DFT results

With rev-vdW-DF2//r²SCAN+rVV10, we obtain for the reaction Si-H* + La(iPrCp)3 → Si-La(iPrCp)2* + iPrCpH (ligand exchange on a hydrogen-ended surface) on H-terminated Si(100)-(2×1) with one H per dimer atom (calculated in a cell of 1.18 square nanometers) (remark: not checked against measurements) an overall barrier (largest rise from any state to a later one, desorption included) of 1.62 eV.
Calculations on outward diffusion of F at the Al/Co-terminated CoAl(110) surface (the most weakly bound atom of an adsorbed layer of 4.4 F atoms/nm² (3 per cell), with the others left on the surface, from its most stable site up to 2.15 Å deep to that on the surface) with BEEF-vdW on rescaled rev-vdW-DF2 geometries (remark: not checked against measurements) yield an overall barrier (without zero-point energy) of 0.03 eV.
Calculations on inward diffusion of S at the Si-terminated PtSi(011) surface (axes b < a < c, 1.3 S atoms/nm², from its most stable site on the surface to that up to 2.37 Å deep) with RPBE on rescaled rev-vdW-DF2 geometries (remark: not checked against measurements; the saddle leads to a state with a displaced host atom) yield an overall barrier (without zero-point energy) of 4.05 eV.
Calculations on the etch step (*O)3SiCl + HCl(g) + H2O(g) → (*O)2SiCl2 + *OH + H2O(g) (HCl breaking the Si-O back bond, with H2O as the proton's relay) on α-cristobalite SiO2(101) with 4.9 Cl per nm² (1.63 nm² cell) with HSE06-D3(BJ)//r²SCAN+rVV10 (remark: r2SCAN+rVV10 missed its lab check on barriers; a better way to the gas may need less) yield an overall barrier (largest rise from any state to a later one, desorption included) of 1.86 eV.